DFT results

KRh2P2 (I4/mmm), (100) surface, 5.8 Å film by DFT (PBEsol) -> surface energy σ 1.21 J/m^2
SrLa2P2N6 (P-1, no. 2) by HSE06 hybrid DFT -> calculated maximum gap around the Fermi energy 3.413 eV, calculated HOMO-LUMO energy gap ΔE_HL 3.413 eV
Hf2Zr2CN3 (P3m1, no. 156), Sn substitutional on Zr (next to 6 N), 1 in every 8 substituted by DFT (PBEsol) -> substitutional energy 6.31 eV
ordered InP0.2As0.4Sb0.4(100) slab (I-4m2, no. 119), film thickness 6.6 Å by HSE06 hybrid DFT -> VBM depth below vacuum 4.93 eV
manganese platinum selenide MnPt2Se6 (C2/m, no. 12), atomically thin sheet, 2 layers thick by HSEsol -> E_vac − E_CBM 5.14 eV
SrPtIn (P31m), Pb substituting for In, 1 in 9 by r2SCAN+SOC -> density of electronic states g(E) within roughly 0.4 eV on either side of the Fermi level 0.470 states/eV per atom
ordered Sn0.4Ge0.6Te (R3m, no. 160) by rVV10 -> G_H 19.34 GPa, aggregate Young's modulus Y (VRH) 48.48 GPa, c11 75.35 GPa, c12 18.40 GPa
ordered Ga0.375Al0.625P0.625As0.375 (Cm, no. 8), Si substitutional on Al (site 2 of 5), 10% Si-doped by HSE06 hybrid DFT (remark: doubtful) -> net spin magnetization integrated over the cell 0.000 μB, highest spin moment of any atom 0.000 μB
intermetallic Mn3Fe2Co(010) slab (Cmm2, no. 35), film thickness 3.9 Å by r2SCAN meta-GGA -> surface energy σ 1.87 J/m^2
SnSiGe2 (Pmc21), (010) surface, 21.3 Å film, hydrogen-capped by r2SCAN meta-GGA -> VBM depth below vacuum 4.24 eV
strontium palladium silver silicide SrPdAgSi2 (I-4m2, no. 119), Ba substitutional on Sr, 1 in every 5 substituted by HISS -> density of electronic states g(E) within roughly 0.4 eV on either side of the Fermi level 0.335 states/eV per atom
trivanadium tetrasulfide (P6_3/m, no. 176) by DFT (PBEsol) -> density of electronic states g(E) within roughly 0.4 eV on either side of the Fermi level 0.566 states/eV per atom
Sc4C2Bi (R-3m, no. 166), W substitutional on Sc (site 2 of 2), 25% W-doped by r2SCAN meta-GGA -> density of electronic states g(E) within roughly 0.4 eV on either side of the Fermi level 0.554 states/eV per atom
intermetallic Pt6Cu8SnPb (P-1, no. 2) by HSE06 hybrid DFT (remark: doubtful: it includes the strain energy of another functional's geometry) -> heat of formation -0.23 eV/atom
MoPd7 (I4/mmm), (100) surface, 7.8 Å film by SevenNet-l3i5 (machine-learned potential) -> surface energy σ 1.31 J/m^2
ZnTe (R-3m), sheet, 1 layer by HISS -> E_vac − E_CBM 3.63 eV; vs measured: ZnTe (cubic, F-43m): electron affinity 3.5 eV
GeScGaTe4 (I-4, no. 82) by optB88-vdW (remark: doubtful: it includes the strain energy of another functional's geometry) -> heat of formation -0.40 eV/atom
zirconium cobalt silicide ZrCoSi (Pnma, no. 62), (001) surface, film thickness 10.6 Å by DFT (PBEsol) -> surface energy σ 2.79 J/m^2
Y2RhNiAl (Imm2), (100) surface, 6.2 Å film by mBEEF -> workfunction 3.38 eV
intermetallic Ti5Ir6Zn(001) slab (Immm, no. 71), film thickness 6.2 Å by PET-OMat-S (machine-learned potential) -> surface energy σ 2.35 J/m^2
Y4Ge2N (I4/mmm) by SevenNet-0 (machine-learned potential) -> heat of formation -1.08 eV/atom
scheelite lutetium phosphate(001) slab, film thickness 5.5 Å by r2SCAN+rVV10 -> calculated lowest direct bandgap 5.399 eV; vs measured: bulk LuPO4 (I41/amd): band gap 8.27 eV (approximate)
silver copper aluminum sulfide AgCuAl2S4 (I-42m, no. 121) by r2SCAN meta-GGA -> orientationally averaged effective hole mass (harmonic average) 0.712 mₑ
rubidium potassium chloride RbK2Cl3 (Immm, no. 71), (010) surface, film thickness 6.4 Å by DFT-LDA -> E_vac − E_CBM 1.61 eV